Calculated properties

Sm2Ir3Ga9 (1 1 0) surface in Cmcm, no. 63 by r²SCAN -> surface energy 1.4 J/m2
alpha-Zn2V2O7 by derived from HSE06, and from the study of doping limits (r²SCAN, against HSE06's band edges) -> span between the two doping limits 2.61 eV
Ba2SiTe4 in P21/m by HSE -> calculated least direct gap 1.83 eV
SrGeTeO6 (0001) surface in P312, no. 149 by band alignment (HSE06, as a correction to r²SCAN) (remark: about 2.9 eV less on a face of like energy) -> barrier for electrons from cubic SiC by HSE06 3.96 eV
C6Te2F12 in P21/c, (001) surface by r²SCAN+rVV10 -> surface energy 0.1 J/m2
Ca5Sn2As6 in Pbam, no. 55 by r²SCAN -> energy of formation -1.0 eV/atom
AuBe15Ge16P32 in P-4, no. 81 by r²SCAN -> net moment 0.0 μB/atom
Ba3CrO6 in Cmc21, no. 36 by HSE -> calculated least direct gap 1.87 eV, calculated band gap with spin-orbit coupling 1.86 eV
Ag16Ge7O20(PO4) in P1, no. 1 by HSE -> energy of formation -0.9 eV/atom
Na3Ba3Au2 in P-62m, no. 189 by r²SCAN -> net moment 0.0 μB/atom
K2NiF4-type Ca2GeO4 in I4/mmm, Cu on Ca's site by the study of a defect (r²SCAN, against HSE06's band edges) -> defect's formation energy in mid-gap, under the growth that favours it 1.32 eV
Ca4CuGa3 in Pmm2 by r²SCANh -> density 3.50 g/cm³, energy above competing phases 26 meV/atom
Sc3MgIn in Cmcm, (151) surface by r²SCAN -> surface energy 1.2 J/m2
Pb3Sn in P-4m2, no. 115 by r²SCAN+rVV10 (remark: with most of the surface rearranged) -> share of the equilibrium shape on {001} 1.2 %
YAlSe3 in P21/c, no. 14 by HSE -> calculated least direct gap 2.67 eV, calculated band gap with spin-orbit coupling 2.60 eV
β-LiGaO2 by r²SCAN -> depth of the self-trapped hole's level 1.92 eV, hole self-trapping energy 0.56 eV